r2SCAN+rVV10 predicts that Fm-3m MgO(100) on Cmc21 BaMgF4(010) has a work of separation of 0.692 J/m², a shortest distance across of 2.03 Å and an interface dipole of 0.325 eV.
HSE06 + SOC gives the InxGa1−xSb (x = 0.4375)/In0.0625Al0.9375As0.375Sb0.625 interface, (001) orientation, at the in-plane lattice constant of In0.125Al0.875Sb an electron barrier from the first layer into the second of 0.401 eV, a hole barrier from the first layer into the second of 0.520 eV, a calculated first layer's gap of 0.279 eV and a calculated second layer's gap of 1.20 eV.
r2SCAN+rVV10 gives Ti(0001) [P63/mmc] on Rb2O(111) [Fm-3m] a shortest distance across of 3.76 Å and an interface dipole of 3.14 eV.
r2SCAN+rVV10 with HSE06 band edges gives a W(110) [Im-3m]/SrTiO3(110) [Pm-3m] stack (remark: this method failed a lab check: a barrier's change between two metals on one substrate) an electron barrier of 0.138 eV and a hole barrier of 3.20 eV.